When solid Mo(C5H4tBu)2(S2) (molecular crystal, space group P21/c, 4 formula units per primitive cell) is calculated with r2SCAN+rVV10//rev-vdW-DF2 (remark: the same calculation in rev-vdW-DF2 missed its lab check on differences between like compounds), the ΔE_sub (static, no vibrations) is 148.6 kJ/mol and the enthalpy of sublimation at 298 K, estimated as the static sublimation energy minus 2RT is 143.7 kJ/mol.
We ran r2SCAN+rVV10 on rescaled rev-vdW-DF2 geometries on Br in place of one Si atom 3.1 Å below the Ni-terminated δ-Ni2Si(100) surface (axes b < a < c) (remark: the same calculation in rev-vdW-DF2 missed its lab check on pure metals; the clean slab may be magnetic) and found that its Br-for-Si substitutional energy with μ(Br) = E(HBr, gas) − ½E(H2, gas) and μ(Si) = E(solid Si) per atom is 4.56 eV.
When CsCu4S3 (space group P4/mmm) (r2SCAN structure) is calculated with HSE06 + Boltzmann transport with a constant mean free path (remark: the same calculation in r2SCAN missed its lab check; so anisotropic that a polycrystal's value can lie far from the mean; numerically unsure, as it hardly conducts in one direction), the nH(295 K) from the magnitude of the mean Hall coefficient is 1.18 ×10²² cm⁻³.
We ran r²SCAN on Pt5GaP (space group P4/mmm) (r2SCAN structure) (remark: the lattice has imaginary phonons at 295 K in one or more functionals) and found that its average Fermi velocity is 6.77 ×10⁵ m/s.
We ran transition-state theory on rev-vdW-DF2//r2SCAN+rVV10 on SiH2I2 adsorbed on a full inhibitor layer of butanethiol (bound by BuSH → C4H9* + S* + ½ H2; 2.7 per nm²), less one molecule per cell, on clean tungsten (110) surface (1.48 nm² cell, gas at 10 Pa) (remark: not checked against measurements; with estimated vibrations) and found that its log10 θ_mol,eq (fractional, non-reactive) at 400 °C is 0.0.
We ran HSE06 + Boltzmann transport with a constant mean free path on LaRh3Ga2 (space group P6/mmm) (r2SCAN structure) (remark: the same calculation in r2SCAN missed its lab check; may not be converged; so anisotropic that a polycrystal's value can lie far from the mean) and found that its nH(295 K) from the magnitude of the mean Hall coefficient is 2.15 ×10²² cm⁻³ and its Hall mobility at 295 K divided by the mean free path in nm is 2.47 cm2/V·s.
We ran r²SCAN on an extra Cu atom in amorphous Ru72B28 (relaxed from the largest voids, mean over sites) (remark: a learned potential made the glass) and found that its QB(Cu) at the TS of the lowest-Ea hop is 0.10 e, its V_Bader(Cu) at the lowest-barrier saddle point is 10.5 Å^3, its atomic magnetic moment of Cu at the saddle of the minimum-barrier hop is 0.0 Bohr magnetons and its nearest-neighbour distance of Cu at the saddle point of the lowest-barrier hop is 2.10 Å.
We ran CCSD(T)//ωB97X-D3(BJ) on the gas-phase DEA pathway of Mo(C2H4)(CO) with Mo(CO)⁻ as the ionic fragment and C2H4 as the neutral fragment (remark: not checked against measurements; a ground state's spin is unsure) and found that its 0 K thermochemical threshold energy is 0.51 eV.
We ran one-shot HSE06 on r2SCAN+rVV10 orbitals and geometries on a slab model of the orthorhombic Pca21 ZrO2 (011) surface (free-standing, 5 cation layers) (polar axis c, bare) (remark: not checked against measurements) and found that its E_rel of the parent crystal (reference: bulk monoclinic P21/c) is 62.4 meV per cation.
We ran HISS on oxygen vacancy (V_O) in amorphous indium gallium zinc oxide with In:Ga:Zn = 1:1:4 (156-atom sample no. 3, Fermi level at the conduction band minimum, against ½O2) (remark: a learned potential made the glass; not checked against measurements; the highest saddle's energy is only estimated) and found that its sum of the lowest formation energy and the long-range migration barrier, charge +2 is 5.00 eV.
We ran r2SCAN+rVV10 on a Si atom (bonded to 3 Cl and Si) of intact adsorbed Si2Cl6 on bare non-crystalline InGaZnO4 (coverage 0.86 per nm²) (remark: one small patch, and a learned potential made the glass; at best metastable, as a reacted form is lower) and found that its minimum Si–Cl bond length is 2.04 Å, its max. Si-Cl bond distance is 2.19 Å, its Si–Si bond length is 2.48 Å and its height above the topmost non-hydrogen atom of the adsorbate-free surface is 1.5 Å.
We ran PBE0-D3(BJ)//ωB97X-D3(BJ) on dissociative ionization of gaseous AsOCl into AsO + Cl⁺ + 2 e⁻ by electron impact (remark: not checked against measurements) and found that its 0 K thermochemical threshold energy is 16.45 eV.
When the aqueous cleavage of the Ge-O bond of Ge(OH)3-OSiH3 (a cluster model of SiGe's oxide) by water (helped by NH3) (3 further explicit waters, etchant at 1 mol/L, associative path) is calculated with r2SCAN-D4/SMD//B3LYP-D4 (remark: this method missed its lab check; the change with temperature is unreliable), the log10(k_Eyring/s⁻¹) per bond at 80 °C with 1 mol/L etchant is 7.0.
We ran ωB97X-D3(BJ) on gaseous SnMeF2 (name: difluoro(methyl)tin) and found that its ZPVE is 1.070 eV, its lowest harmonic frequency is 68 cm-1 and its highest harmonic frequency ω_max is 3211 cm-1.
When Zr/1H-MoS2 free-standing monolayer with a four-S vacancy cluster made of two adjacent empty columns (one Zr atom) is calculated with rev-vdW-DF2 on r2SCAN+rVV10 geometries (remark: the same calculation in r2SCAN+rVV10 missed its lab check), the ETS − E_free atom for penetration through the sheet is -4.55 eV and the relative energy of the pass-through transition state (zero: adatom on pristine sheet) is -1.15 eV.
We ran HSE06 on substitutional boron on the silicon site adjacent to the hydrogen interstitial (B_Si–H_i) in α-quartz SiO2 (space group P3_221) (charge +1, spin 1/2, about C1 symmetry, nucleus: O with 1 B at 1.48 Å and 1 Si at 1.71 Å, with the most spin) (remark: HSE06, which gave the structure, may spread the hole too far) and found that its ¹⁷O HFC principal value Aii (lowest in magnitude) is 52.5 MHz, its ¹⁷O principal hyperfine coupling constant (middle by magnitude) is 52.6 MHz, its largest-magnitude principal value of the ¹⁷O hyperfine tensor is -240 MHz and its core correction A1c to the ¹⁷O Fermi-contact hyperfine coupling is 81.8 MHz.
We ran rev-vdW-DF2 on r2SCAN+rVV10 geometries on single Nb atom on freestanding 1H-WSe2 monolayer with an Se divacancy formed by removing the top and bottom Se atoms of one column (remark: not checked against measurements; leaving the opening costs more) and found that its trans-sheet penetration energy barrier measured from the as-landed position is 2.18 eV.
When the product complex in the Ta(SiCl3)Cl4 + SiCl4 silylation channel of the gas-phase TaCl5 + Si2Cl6 reaction (singlet) is calculated with ωB97X-D3(BJ), the d(Si–Cl) for the bond formed by the reaction is 2.03 Å and the silicon-chlorine bond order from Mayer analysis for the bond that the reaction forms is 1.19.
We ran r2SCAN+rVV10//rev-vdW-DF2 on the reaction Al(CH3)Cl2* → AlCl2* + CH3* on Al/Co-terminated CoAl(110) (remark: this method puts whole depositions too far uphill; the slab's lower magnetic state isn't used) and found that its energy of reaction with all species adsorbed separately is -0.64 eV.
When Cl/TiN(100) with 16.8 Cl atoms nm⁻² adsorbed on the originally clean surface (0.71 nm² cell) is calculated with r2SCAN+rVV10 (remark: a rebuilt layer, which a real surface needn't reach; the slab may be too thin), the pre-modification mean Bader charge of surface Ti that becomes bonded to 1 added Cl is 1.84 e, the mean net atomic charge (Bader) after modification, surface Ti with 1 added Cl neighbors is 2.06 e, the initial mean bond distance to back-bonded N neighbors, intact bonds, for surface Ti that takes up 1 added Cl is 2.092 Å and the mean bond distance from surface Ti carrying 1 added Cl to its back-bonded N neighbours, intact bonds, after modification is 2.113 Å.
When the Pt⁻ + OAc channel in DEA to Pt(OAc) in the gas phase is calculated with CCSD(T)//ωB97X-D3(BJ) (remark: not checked against measurements), the 0 K thermochemical threshold energy is 0.93 eV.
We ran ωB97M-V//ωB97X-D3(BJ) on the gas-phase dissociation SnCl3(OSiMe3)⁻ → SnCl2(OSiMe3) + Cl⁻ (remark: not checked against measurements) and found that its energy of dissociation at 0 K is 2.34 eV.
When Pd on Al's site in alpha-Al2O3 (space group R-3c) (net spin 2 μB at charge -1 and 1 μB at charge -2) is calculated with r²SCAN (remark: such barriers missed their lab check, and real ones can be far lower), the electron capture barrier from Marcus theory (initial charge state -1) is 0.06 eV and the activation barrier for capture of a hole at charge -2, Marcus model is 2.29 eV.
When the reaction O-H* + Hf(NMe2)4 → O-Hf(NMe2)3* + HNMe2 (Hf(NMe2)4 = tetrakis(dimethylamido)hafnium) at a full inhibitor layer of methoxytrimethylsilane (bound by SiMe3(OMe) + H* → SiC3H9* + CH4O; 2.5 per nm²) on a-HfO2 slab with 6.7 surface OH per nm² (1.19 nm² cell) is calculated with r2SCAN+rVV10 (remark: not checked against measurements; a surface atom is drawn up, over an unknown barrier; one patch of a glass that a learned potential made; the top may be a constrained point on the way into the layer), the TS energy relative to separated reactants is 0.73 eV, the Ea from the adsorbed state is 1.62 eV and the shift of the transition-state energy by the inhibitor, inhibited less uninhibited surface, each at its best site is 2.79 eV.
We ran scalar-relativistic r2SCAN on an isolated neutral Si–Ta atom pair (lowest electronic state found, relative to the separate atoms) (remark: not checked against measurements) and found that its interatomic potential at 0.25 Å is 9582.3 eV, its interatomic potential at 0.3 Å is 6079.2 eV, its interatomic potential at 0.35 Å is 4060.3 eV, its interatomic potential at 0.4 Å is 2822.8 eV, its interatomic potential at 0.45 Å is 2011.3 eV and its interatomic potential at 0.5 Å is 1452.8 eV.
We ran r²SCAN on substitutional arsenic on the silicon site (As_Si) in β-Si3N4 (charge -1, As relaxed off the site, like an interstitial beside a vacancy) and found that its d(As–N) for the nearest N atom among the neighbours of As and of its original site is 1.86 Å, its longitudinal spring constant between arsenic and its nearest nitrogen atom among the neighbors of its relaxed and initial positions is 12.7 eV/Å², its d(As–N) for the 2nd–3rd closest N neighboring As or its starting site is 1.91 Å, its k_stretch(As–N) for the 2nd–3rd nearest N neighbouring As or its starting site is 10.2 eV/Å², its As–N distance (4th nearest N among the neighbors of As and of its original site) is 3.32 Å and its longitudinal spring constant between arsenic and its 4th nearest nitrogen atom among the neighbors of its relaxed and initial positions is -0.8 eV/Å².
When an O atom (neighbours Ga at 1.87 Å (which has 3 O), Ga at 1.97 Å (5 O), Zn at 2.06 Å (4 O), Zn at 2.35 Å (4 O); 2.5 Å from the defect) at an O vacancy (charge +1; the missing O was bonded to 2 Ga and 1 Zn; nearest metals Ga at 1.6 Å, Zn at 2.2 Å, Ga at 2.7 Å, Zn at 2.9 Å and Ga at 3.4 Å) in non-crystalline In–Ga–Zn oxide with [In]:[Ga]:[Zn] = 2:1:2 is calculated with HSE06 on r2SCAN geometries (remark: a learned potential made the glass; this form is never the stable one in HSE06), the s-like net spin within the atom's PAW radius is 0.006 electrons and the p-orbital spin population in the atom's PAW sphere is 0.043 electrons.
When the gas-phase dissociative electron attachment e⁻ + CFBr2 → CFBr⁻ + Br is calculated with CCSD(T)//ωB97X-D3(BJ) (remark: not checked against measurements), the 0 K thermochemical threshold energy is 0.56 eV.
We ran r2SCAN with semicore states on a Zn atom (bonded to 5 O at 1.90 to 2.29 Å) in amorphous Ga-Zn oxide (Ga:Zn = 5:1) (defect-free, quenched sample 2) (remark: such values missed their lab check; a learned potential made the glass) and found that its ⁶⁷Zn NMR quadrupolar coupling parameter C_Q is -25.2 MHz.
When AlMe2(OiPr) adsorbed on bare Ru(0001) (coverage 0.99 per nm², reacted: split into AlC4H10O (on Ru) and CH3 (on Ru), 1 Al-C bond opened) is calculated with vdW-DF2 (remark: the same calculation in r2SCAN+rVV10 missed its lab check; counts from the monomer, though the vapour can be largely dimers; other products may be lower), the reaction energy for chemisorption from the gas, with reaction at the surface (negative = exothermic) is -1.44 eV.
When the chromium interstitial (Cr_i) in ferroelectric NbLiO3 is calculated with DD-RSH-CAM (remark: a lower state may be missing; a charge may not be stable; the guest may have taken a host atom's site; this method missed its lab check on levels), the FWHM at 300 K of the luminescence from electron capture by a centre of charge +4 is 0.76 eV.
When OH overlayer on Al3Sc(111) with both Al and Sc exposed (1.16 nm² cell) is calculated with RPBE//rev-vdW-DF2 (remark: not checked against measurements), the ΔEf per adsorbate at 0.9 nm^-2 vs. H2O(g) and H2(g), mean is -1.02 eV, the ΔEf per adsorbate at 3.4 nm^-2 vs. H2O(g) and H2(g), mean is -0.97 eV, the ΔEf per adsorbate at 6.9 nm^-2 vs. H2O(g) and H2(g), mean is -0.96 eV, the ΔEf per adsorbate at 10.3 nm^-2 vs. H2O(g) and H2(g), mean is -0.91 eV and the ΔEf per adsorbate at 13.8 nm^-2 vs. H2O(g) and H2(g), mean is -0.82 eV.